NH3-assisted hydrolysis of the Si–N bond in the SiCN cluster model Si(CH3)(NH2)2-NHSiH3 in aqueous solution, 3 added explicit waters, c(etchant) = 1 mol/L, along the associative path by r2SCAN-D4/SMD//B3LYP-D4 (remark: this method missed its lab check) -> G(reactant complex) − G(separated reactants) at 25 °C 10.4 kJ/mol, Gibbs energy change from the separated reactants to the first intermediate (adduct) at 25 °C 64.3 kJ/mol, Gibbs energy ΔG of the 2nd intermediate (addition complex) relative to the infinitely separated reactants at 25 °C 3.1 kJ/mol, G(INT3, adduct) − G(separated reactants) at 25 °C 35.4 kJ/mol, ΔG(separated reactants → adduct Int4) at 25 °C 20.3 kJ/mol, G(product complex) − G(separated reactants) at 25 °C -35.7 kJ/mol
reaction Zr(N(CH3)2)2* + H* → Zr(N(CH3)2)* + HN(CH3)2* on Al-terminated D023-ZrAl3(110) by harmonic transition-state theory on optB88-vdW//rev-vdW-DF2 (remark: the same calculation in rev-vdW-DF2 missed its lab check on barriers; the saddle is only one stage's, and another may be higher; DFT didn't follow the whole path) -> lg(k_f/s⁻¹) at 200 °C, site-normalised, unit coverages -2.9, lg(k_f/s⁻¹) at 300 °C, site-normalised, unit coverages 0.1, lg(k_f/s⁻¹) at 400 °C, site-normalised, unit coverages 2.2, log10 of the site-normalized backward rate constant in s⁻¹ at unit coverages, 300 °C 6.7
gas-phase dissociative ionization e⁻ + Co(vtms)(CO)2(NO) → Co(vtms)(CO)(NO)⁺ (rearranged) + CO + 2 e⁻, vtms: vinyltrimethylsilane by ωB97M-V//ωB97X-D3(BJ) (remark: not checked against measurements; far from the other functionals; spin-contaminated) -> thermochemical threshold E_th(0 K) 7.56 eV
the reactant complex of the gas-phase protolysis Pt(CH3)(OH)(CO)2 + H2O → Pt(OH)2(CO)2 + CH4, singlet by PBE0-D3(BJ)//ωB97X-D3(BJ) (remark: not checked against measurements) -> relative enthalpy ΔH at 298 K (isolated reactants taken as zero) -31.9 kJ/mol
alpha-aluminum oxide in R-3c, Co_Al center by DD-RSH-CAM (remark: a further charge may be stable; this method missed its lab check) -> maximum stable charge state 2 e
cubic diamond (carbon), (H_i + N_C) complex, μ_tot(q = +1) = 1 μB, μ_tot(q = 0) = 0 μB by HISS -> generalized coordinate change ΔQ, charge states +1/0 0.64 amu^½ Å, largest shift in atomic position between the relaxed +1 and 0 charge states 0.13 Å
RuAl in Pm-3m, Ca migration by the vacancy mechanism, on Ru's site, paired with a vacancy of Ru by r2SCAN -> Bader charge on Ca at the saddle point 1.14 e, Ca magnetic moment at the saddle point 0 μB, relaxation volume ΔV_rel at the transition state 15.5 Å^3, nearest calcium-aluminum distance at the transition state 2.75 Å, nearest calcium-ruthenium distance at the transition state 2.89 Å
orthorhombic hafnia in Pca21, (Zr_Hf + Si_Hf) complex, charge state 0, C1 symmetry by r2SCAN -> mean separation of the defect's silicon atom from 2 neighbouring oxygen atoms 1.755 Å, net integrated spin magnetization 0 μB
orthorhombic Ge2 Pt1 Y1 in Immm, relaxed using the r2SCAN functional, a the shortest axis and c the longest by r2SCAN+SOC -> G/A (ballistic) across (001) 0.248 ×10¹⁵ S/m², G/A (ballistic) across (100) 0.328 ×10¹⁵ S/m², G/A (ballistic) across (010) 0.176 ×10¹⁵ S/m², G/A (ballistic) across (110) 0.307 ×10¹⁵ S/m², G/A (ballistic) across (101) 0.328 ×10¹⁵ S/m², G/A (ballistic) across (011) 0.210 ×10¹⁵ S/m²
interstitial H near the Ge(001)/GeO2 interface, host a-GeO2, depth from interface 2: 0.3 Å, bonded neighbors: 1 O at q = +1, 1 Ge at q = -1 by HISS (remark: one site in one model; its rebonding leaves an atom further out short of a bond; the same calculation in HSE06 missed its lab check) -> effective correlation energy U_eff at charge state 0 -0.98 eV
gas-phase dissociative electron attachment e⁻ + ScCl2(NMe2) → ScCl(NMe2)⁻ + Cl by PBE0-D3(BJ)//ωB97X-D3(BJ) (remark: not checked against measurements) -> thermochemical threshold E_th(0 K) 4.53 eV
a-InZnO (In:Zn = 1:1), O atom (bonded to 2 In and 2 Zn; 3.65 Å from the defect) at interstitial H (charge +1; as a hydroxyl; nearest metals Zn at 2.5 Å, Zn at 2.5 Å, In at 2.6 Å, Zn at 2.9 Å and Zn at 2.9 Å) by HSE06 on r2SCAN geometries (remark: such values missed their lab check; a learned potential made the glass; the sign means little, as η is near 1) -> oxygen-17 quadrupolar coupling C_Q 2.72 MHz
adsorbed Si3H8 reacting with adsorbed Br to give adsorbed SiH3SiH2SiH2 plus adsorbed HBr on the Si-terminated (110) surface of Mo3Si precovered with 7.4 Br per nm², lateral cell area: 1.35 nm² by r2SCAN+rVV10//rev-vdW-DF2 (remark: the same calculation in rev-vdW-DF2 missed its lab check on clean surfaces' barriers; it may split as it lands; the barrier may be too high, as the path starts above the reactants' lowest state; the layer rearranges into a higher form than its reference, and a lower one may exist) -> activation energy relative to the separately adsorbed reactants 2.38 eV
TiSi2O6 (amorphous), one Xe atom, at one cell's bottleneck, in a ring of 3 Ti, 6 Si and 9 O atoms, centred 1.66 Å from the nearest atom of the undisturbed glass, closest contact Xe to Ti 2.81 Å, at the transition state by r2SCAN+rVV10 (remark: a learned potential made the glass) -> largest harmonic wavenumber of the guest species with the host immobilized 150 cm^-1, 2nd highest harmonic frequency from the guest-only partial Hessian 70 cm^-1
surface reaction N2H4(ads) → 2 NH2(ads) on Ir(111) with 1.9 preadsorbed Cp ligands per nm², lateral cell area: 1.61 nm² by harmonic transition-state theory on rev-vdW-DF2 (remark: this method missed its lab check on clean surfaces' barriers; the layer rearranges into a lower form than its reference; the layer has a lower arrangement that the search missed) -> log10 of the site-normalized backward rate constant in s⁻¹ at unit coverages, 300 °C 2.0
a-InZnO (In:Zn = 2:1), O atom (bonded to 2 In and 2 Zn; 3.91 Å from the defect) at interstitial H (charge -1; as H on metal; nearest metals In at 1.8 Å, Zn at 2.2 Å, Zn at 2.5 Å, In at 2.7 Å and In at 3.0 Å) by r2SCAN (remark: not checked against measurements; a learned potential made the glass; usually not the lowest form at this charge; includes a lasting rearrangement of the glass; without the cell's charged background, about 0.2 eV higher per unit of positive charge; with the core hole its sign may differ) -> initial-state ΔBE(O 1s) vs. the O mean in the defect-free film -0.14 eV, initial-state O 1s core-level binding energy shift relative to the same atom in the defect-free structure -0.36 eV
aqueous cleavage of the Si-N bond of Si(OSi(OH)3)(OH)2-NHSiH3 (a cluster model of nitride with silica on it) by HF with HCl, 3 additional explicit water molecules, 1 M preassociated etchant, associative pathway by B3LYP-D4/C-PCM (remark: this method missed its lab check; ωB97M-V's Si-N barriers are far below those from measured etch rates) -> Gibbs free energy at 25 °C of the upper point relative to the lower point (points taken from the ωB97M-V barrier) 16.9 kJ/mol
reaction Ru(C2H5)Cp(CO)2* → Ru(C2H5)(CO)2* + (Cp)* on Ru(0001) precovered with 3.1 C2H5 per nm², lateral cell area: 1.59 nm² by harmonic transition-state theory on r2SCAN+rVV10//rev-vdW-DF2 (remark: the same calculation in rev-vdW-DF2 missed its lab check on clean surfaces' barriers; the barrier may be too high, as the path starts above the reactants' lowest state; the path may rise further; any barrier to entering the layer is left out; only an estimate, as no saddle converged; may be too fast, as any rise to the separated fragments isn't counted) -> log10(s_r) at 300 °C, with s_r the reactive sticking coefficient without blocking by the layer 0.0
Be in P63/mmc, in tension along [0001], other stresses relaxed by RPBE (remark: the same calculation in r2SCAN missed its lab check) -> ideal tensile strength (first maximum of the true stress) 21.1 GPa
a-In–Ga–Zn–O with cation ratio In:Ga:Zn = 1:1:2, O atom (bonded to 2 In and 2 Zn at 2.01 to 2.18 Å), no defects, quench #8 by LAK on r2SCAN geometries (remark: such values missed their lab check; a learned potential made the glass) -> oxygen-17 quadrupolar coupling C_Q -4.04 MHz
near-interface Ga vacancy, HfO2 on (110) GaAs, 5.0 Å into GaAs from interface 2, lower (110) face of GaAs against HfO2, site bonded to 4 As by HSE06 (remark: one site in one model; the defect moves or rebonds away from this site; this method missed its lab check) -> isotropic HFCC (69Ga) of the atom with the largest spin population, charge state +2 1209.2 MHz
near-interface O vacancy in Al2SiO5/GaN(0001), GaN(000-1) N-face/amorphous Al2SiO5, interface 2, 1.1 Å into the Al2SiO5, site with 2 Al + 1 Si nearest neighbours by TASK (remark: one site in one model; shallow levels aren't counted; a lower structure may be missing) -> stable charge state q at E_F = E_V (GaN) 2 e, stable charge state at the CBM of GaN 0.00 e
amorphous In-Ga-Zn oxide (In:Ga:Zn = 1:1:4), O atom (bonded to 1 Ga and 2 Zn; to 1 Ga and 3 Zn without the defect; 2.70 Å from the defect) at an O vacancy holding one H (charge +1; as H on metal; the missing O was bonded to 2 Ga and 2 Zn; nearest metals Ga at 1.8 Å, Ga at 1.9 Å, Zn at 2.5 Å, Zn at 2.7 Å and Zn at 3.3 Å) by r2SCAN (remark: such values missed their lab check; a learned potential made the glass; includes a lasting rearrangement of the glass) -> oxygen-17 quadrupolar coupling C_Q 4.54 MHz, EFG asymmetry parameter η 0.17
gas-phase ligand exchange between RuF5 and GeH4 to form RuHF4 and GeH3F by PBE0-D3(BJ)//ωB97X-D3(BJ) (remark: not checked against measurements) -> enthalpy change from reactants to products at 298 K -135.4 kJ/mol
low-cristobalite SiO2(101) (single-silanol coverage: 4.9 nm⁻²), band of the symmetric C-H stretch of CH3 bonded to N (4 modes per cell) at the reacting site after the step Hf-O-H* + SiH(NMe2)3 → Hf-O-SiH(NMe2)2* + HNMe2 (earlier: HfCl4 binds at O-H and loses Cl as HCl, then H2O replaces the grafted group's Cl with OH, releasing HCl (three times)), A_cell = 1.6 nm² by rev-vdW-DF2 (remark: not checked against measurements; the product may have lower forms) -> IR intensity per cell with the field normal to the surface 87 km/mol
an O vacancy near the interface of Al2O3 on In0.5Ga0.5As(110), 4.2 Å into the amorphous Al2O3 from interface 2, the lower (110) face of In0.5Ga0.5As against Al2O3, at a site bonded to 3 Al by HSE06 (remark: one site in one model; a metastable level; this method missed its lab check) -> (+1/0) charge transition level above the VBM of In0.5Ga0.5As 0.42 eV, depth of the (+1/0) level below the In0.5Ga0.5As conduction band minimum 0.10 eV, E(+1/0) − E_V, with E_V of amorphous Al2O3 3.91 eV, energy from the +1/0 transition level up to the amorphous Al2O3 CBM 1.52 eV
regular Si–O bond, near-interface, SiO2 on 4H-SiC polar faces, 1.7 Å into the amorphous SiO2 from interface 1, the Si face, (0001), of 4H-SiC against SiO2, total charge 0, reaction: among the atoms of Si-O + HF, a step that breaks F-H and forms Si-F and O-H by r2SCAN (remark: one path at one site in one model; not checked against measurements) -> energy of reaction (final minus initial state) 0.90 eV
product complex of the gas-phase protolysis Rh(MeCp)(chd) + CH3OH → Rh(CH3O)(chd) + MeCpH, singlet; MeCpH: 1-methylcyclopentadiene, chd: 1,3-cyclohexadiene by ωB97X-D3(BJ) -> length of the Rh–C bond that is cleaved in the reaction 2.23 Å, Rh–C Mayer BO (bond cleaved in the reaction) 0.98, length of the H–O bond that is cleaved in the reaction 4.48 Å, H–O Mayer BO (bond cleaved in the reaction) 0.00, rhodium–oxygen distance for the bond that the reaction forms 1.96 Å, Mayer bond index of the Rh-O bond that the reaction creates 0.62
gas-phase ligand exchange between SiHCl3 and GeH4 to form SiH2Cl2 and GeH3Cl by PBE0-D3(BJ)//ωB97X-D3(BJ) (remark: not checked against measurements) -> singlet TS enthalpy relative to isolated reactants (T = 298 K) 183.5 kJ/mol
a-GaZnO (Ga:Zn = 1:2), O atom (neighbours Ga at 1.87 Å (which has 4 O), Zn at 1.94 Å (4 O), Zn at 2.02 Å (4 O), Zn at 2.06 Å (4 O)), no defects, quench #6 by LAK ΔSCF on r2SCAN geometries (remark: not checked against measurements; a learned potential made the glass) -> core-electron binding energy shift ΔCEBE of O 1s from the O mean in the defect-free film 0.47 eV
halite-type ZnS with magnesium replacing 33.3% of the host cations, fully relaxed, single Zn32Mg16S48 SQS by r2SCAN+rVV10 (remark: the same calculation in HSE06 missed its lab check) -> theoretical energy gap (counting any defect levels) 1.06 eV
4H-silicon carbide, (Sc_Si + F_C) complex, 4H polytype, charge +1, spin 1/2, on the hexagonal site of C and the quasi-cubic site of Si, about Cs symmetry, nucleus: Si with 4 C at 1.87 to 1.90 Å, 2.92 Å from the atom with the most spin, mean of 2 alike by HSE06 (remark: the isotropic part lacks core polarization) -> eigenvalue of A(²⁹Si) closest to zero -25.9 MHz, ²⁹Si A-tensor principal component of second-largest magnitude -26.6 MHz, largest-magnitude principal value of the ²⁹Si hyperfine tensor -32.7 MHz